Task: estimate the DFT (PBEsol) result for a (100)-oriented surface of Ru2LaSiAs in I4mm (12.6 Å thick film).
Answer: surface energy 1.9 J/m^2

Q: What does PET-OMAD-S (machine-learned potential) give for a (11-20)-oriented surface of ZnHgSSe in R3m (8.1 Å thick film)?
A: The surface energy is 0.2 J/m^2.

Task: estimate the DFT (r2SCAN) result for a (100)-oriented surface of Ni2Ge3O8 in C2/m (14.1 Å thick film).
Answer: surface energy 0.6 J/m^2

Task: estimate the DFT (r2SCAN) result for a (110)-oriented surface of GaZnSc2 in Fm-3m (11.7 Å thick film).
Answer: surface energy 1.4 J/m^2

Q: What does mBEEF give for the (11-20) surface of SrNiSi2 in R3m (5.8 Å film) (remark: doubtful: it includes the strain energy of another functional's geometry)?
A: The surface energy is 0.9 J/m^2.

Task: estimate the DFT (r2SCAN) result for a (010)-oriented surface of Sn2Ni2Sr2N in C2/m (10.4 Å thick film).
Answer: surface energy 1.0 J/m^2

Task: estimate the DFT (r2SCAN) result for a (11-20)-oriented surface of ScCsS2 in R3m (5.7 Å thick film).
Answer: surface energy 0.5 J/m^2

Task: estimate the DFT-LDA result for a (110)-oriented surface of Al2ScLa in P4/mmm (7.5 Å thick film) (remark: doubtful: it includes the strain energy of another functional's geometry).
Answer: surface energy 1.3 J/m^2

Q: What does DFT (r2SCAN) give for the (001) surface of CaLaSi2 in Cmcm (6.6 Å film)?
A: The surface energy is 0.9 J/m^2.

Task: estimate the DFT (PBEsol) result for the (100) surface of tetragonal BaO2 in I4/mmm (15.1 Å film).
Answer: surface energy 1.0 J/m^2

Task: estimate the DFT (r2SCAN) result for a (100)-oriented surface of W3Zr3N4 in C2 (15.7 Å thick film).
Answer: surface energy 2.1 J/m^2

Q: What does vdW-DF3-opt1 give for the (100) surface of YNi2Al2 in I4/mmm (7.9 Å film) (remark: doubtful: it includes the strain energy of another functional's geometry)?
A: The surface energy is 1.7 J/m^2.